First-principles data

r²SCAN molecular dynamics gives one impact of a neutral 50 eV Ar atom on α-quartz SiO2(0001) (9.7 geminal silanols per nm²) with 9.7 OH per nm² replaced by F (0° incidence (along the normal), aimed 0.1 Å from the top Si atom, passing an F 1.3 Å above the top at 0.91 Å and an Si at the top at 0.10 Å, slab temperature 0 K, depths from the uppermost host atom, positive into the slab) (remark: one trajectory, not a mean) a projectile's kinetic energy 25.9 fs into the simulation of 10.23 eV, a projectile's kinetic energy 38 fs into the simulation of 5.02 eV, a projectile's kinetic energy 66.5 fs into the simulation of 1.97 eV, a projectile's kinetic energy 137.9 fs into the simulation of 0.73 eV, a projectile's kinetic energy 200.6 fs into the simulation of 0.79 eV and a projectile's kinetic energy 264.7 fs into the simulation of 0.79 eV. r²SCAN molecular dynamics gives one impact of a neutral 50 eV Ar atom on (100)-oriented Si slab with a 2×1 reconstruction and every dimer atom singly terminated by H (impact at θ_i = 75°, aimed 1.61 Å off H lying 1.4 Å above the top and 0.75 Å off H lying 1.4 Å above the top, slab held at 0 K, depths counted downward from the highest host atom, negative above it) (remark: one trajectory, not a mean) a projectile's kinetic energy 0.8 fs into the simulation of 50.00 eV, a projectile's kinetic energy 5 fs into the simulation of 49.99 eV, a projectile's kinetic energy 9.2 fs into the simulation of 49.98 eV, a projectile's kinetic energy 13.4 fs into the simulation of 49.99 eV, a projectile's kinetic energy 17.6 fs into the simulation of 50.01 eV and a projectile's kinetic energy 21.7 fs into the simulation of 50.03 eV. r²SCAN molecular dynamics gives one impact of a neutral 25 eV Br atom on structurally rearranged model of a-Si3N4 with F and NH species (normal-incidence trajectory, lateral offset 1.77 Å from H (0.7 Å above top) and 1.30 Å from N (at top), T = 0 K, depths from the top host atom (positive into the slab)) (remark: one trajectory, not a mean; a learned potential made the glass) a projectile's kinetic energy 1.2 fs into the simulation of 25.15 eV, a projectile's kinetic energy 9.2 fs into the simulation of 25.30 eV, a projectile's kinetic energy 17.3 fs into the simulation of 25.20 eV, a projectile's kinetic energy 25.4 fs into the simulation of 23.29 eV, a projectile's kinetic energy 35.1 fs into the simulation of 17.85 eV and a projectile's kinetic energy 46 fs into the simulation of 9.29 eV. r²SCAN molecular dynamics predicts that one impact of a neutral 50 eV Ar atom on (2×1)-O phase on Mo(110), with half a monolayer of O in threefold hollow sites (impact at θ_i = 75°, aimed 1.74 Å off O lying 1.1 Å above the top and 1.92 Å off O lying 1.1 Å above the top, slab held at 0 K, depths counted downward from the highest host atom, negative above it) (remark: one trajectory, not a mean) has a projectile's kinetic energy 0.8 fs into the simulation of 50.03 eV, a projectile's kinetic energy 5 fs into the simulation of 49.95 eV, a projectile's kinetic energy 9.2 fs into the simulation of 49.84 eV, a projectile's kinetic energy 13.4 fs into the simulation of 49.73 eV, a projectile's kinetic energy 17.6 fs into the simulation of 49.75 eV and a projectile's kinetic energy 21.8 fs into the simulation of 49.82 eV. r²SCAN molecular dynamics gives one impact of a neutral 50 eV Ar atom on p(2×2) buckled-dimer model of the bare Si0.5Ge0.5(100) surface (incident at 30° from the normal, on a line that passes 1.60 Å from Ge 1.5 Å below the top and 0.75 Å from Ge 2.9 Å below the top, slab at 0 K, depths below the host's highest atom, negative above it) (remark: one trajectory, not a mean) a projectile's kinetic energy 0.8 fs into the simulation of 50.04 eV, a projectile's kinetic energy 5 fs into the simulation of 50.00 eV, a projectile's kinetic energy 9.2 fs into the simulation of 49.80 eV, a projectile's kinetic energy 13.4 fs into the simulation of 49.10 eV, a projectile's kinetic energy 17.7 fs into the simulation of 47.13 eV and a projectile's kinetic energy 22 fs into the simulation of 42.04 eV. r²SCAN molecular dynamics predicts that one impact of a neutral 50 eV Ar atom on HfO2(-111) (monoclinic, fluorinated, 18.3 F/nm²) (impact at θ_i = 75°, aimed 1.62 Å off F lying 0.6 Å above the top and 1.93 Å off F lying 1.8 Å above the top, slab held at 0 K, depths counted downward from the highest host atom, negative above it) (remark: one trajectory, not a mean) has a projectile's kinetic energy 25.9 fs into the simulation of 49.66 eV, a projectile's kinetic energy 30.1 fs into the simulation of 49.40 eV, a projectile's kinetic energy 51.8 fs into the simulation of 45.93 eV, a projectile's kinetic energy 70.3 fs into the simulation of 38.19 eV, a projectile's kinetic energy 88.8 fs into the simulation of 37.03 eV and a projectile's kinetic energy 113 fs into the simulation of 37.46 eV.